According to HISS, ordered CdSiAs0.5P1.5 (C2) has a calculated band gap E_g of 2.17 eV.
According to DFT-PBEsol, Co3Ni (Pm-3m) has a unit-cell parameter a of 3.466 Å, a density of 9.390 g/cc, an avg. NN distance r_NN of 2.451 Å and a closest atom–atom distance of 2.451 Å.
According to DFT-r2SCAN, wurtz-stannite Ag2CdGeS4 has a unit-cell parameter a of 7.788 Å, a b of 7.097 Å and a unit-cell edge length c of 6.655 Å.
According to DFT-HSE06, CsInBr3 (010) (P-1) (7.5 Å thick) has a surface energy γ of 0.09 J/m2.
At the SOGGA level, Pd6Cu6InSn2 (C2/m) (remark: doubtful: it includes the strain energy of another functional's geometry) shows an E_mix (ref. Pd2Cu2Sn and Pd2Cu2In, both C2/m) of 1.528 meV/atom.
According to AM05, LaIrPdGa2 (P4/nmm) has a density of states within about 0.4 eV of the Fermi energy of 0.718 states/eV per atom.
According to DFT-HSE06, Ta4Mn5NbNi2 (C2/m) has an atomic volume of 13.4 Å³ per atom.
According to BEEF-vdW, Rh3BSn (101) (P4/mbm) (10.2 Å thick) (remark: doubtful: it includes the strain energy of another functional's geometry) has a surface energy γ of 1.93 J/m2.
According to optB88-vdW, the (100) surface of Ba3AuAg3 (C2/m) (11.2 Å film) (remark: doubtful: it includes the strain energy of another functional's geometry) has a surface energy γ of 0.58 J/m2.
At the DFT-r2SCAN level, Cd substituting for Bi (site 2 of 2) in LaScBi2O6 (R3) (1 in 6) shows a unit-cell parameter a of 5.932 Å, a unit-cell edge length c of 14.92 Å, a mean dopant–neighbour distance over the 6 closest atoms of 2.393 Å and a volume change per atom of -2.899 %.
According to LAK, the Pb(As) defect (site 1 of 3) in Y2IrNi3As4 (P-4m2) (substituted fraction x = 1/16) has a density of states within about 0.4 eV of the Fermi energy of 0.487 states/eV per atom.
According to EAM (force field), the (10-10) surface of FePt2 (P-62m) (6.4 Å film) has a surface energy γ of 2.39 J/m2.